First-principles data

[PBEsol+D3(BJ)-ATM] SrGeF6 in Fm-3m: lowest optical phonon at the zone centre (negative if imaginary) = -36.66 cm⁻¹, mean electronic relative permittivity = 1.882, long-wavelength refractive index (mean over directions) = 1.372, birefringence (extraordinary less ordinary index) = 0.000
[DFT (PBEsol)] MgCd2Hg2Se5 in I-4m2, +1.6% biaxial strain in the (001) plane: energy relative to the unstrained cell = 1.683 meV/atom, mean in-plane stress, positive in tension = 0.617 GPa
[DFT (PBEsol)] MgAl2P2 in P6_3/mmc, on the lattice of MgIn2P2: density of states within about 0.2 eV of the Fermi level = 0.052 states/eV per atom, shear modulus (Hill average) = 27.75 GPa, Young's modulus (Hill average) = 66.61 GPa, elastic constant C11 = 84.04 GPa, elastic constant C12 = 20.87 GPa, elastic constant C13 = 8.17 GPa
[DFT (PBEsol)] Mn4Co2GaSi in P-4m2, -1.2% biaxial strain in the (001) plane (remark: doubtful): lattice constant a = 3.903 Å, lattice constant c = 5.713 Å, density = 8.308 g/cm³, mean distance to the nearest neighbour = 2.402 Å, shortest distance from Ga to its first shell of neighbours = 2.446 Å, longest distance from Ga to its first shell of neighbours = 2.453 Å
[TASK] Sc3CoIn2 in P4/mmm, at 15 GPa (remark: doubtful): largest spin moment on one atom = 1.126 μB
[MS0] HgCd3Se2Te2 in P3m1: theoretical band gap = 0.00 eV
[optB88-vdW] Ba2InO3Br in P4/nmm: theoretical band gap = 1.92 eV
[B3LYP] LaAg3Sb2 in P-3m1 (remark: doubtful): theoretical band gap = 0.52 eV
[HSE06 hybrid DFT] CoPtCu6 in P-6m2: density of states within about 0.2 eV of the Fermi level = 0.222 states/eV per atom, spin polarisation near the Fermi level = -7.17 %, largest spin moment on one atom = 2.051 μB
[HSE06 hybrid DFT] lithium hexafluorogermanate (Li2GeF6) in R3: mean electron mass = 0.81 electron masses
[PET-MAD-S 1.6 (machine-learned potential)] MnZr3O in Cmcm (remark: without LO-TO splitting): top optical phonon = 415 cm⁻¹
[SCAN] Pt8Al in I4/mmm, -3% uniaxial strain along [001]: density of states within about 0.2 eV of the Fermi level = 0.844 states/eV per atom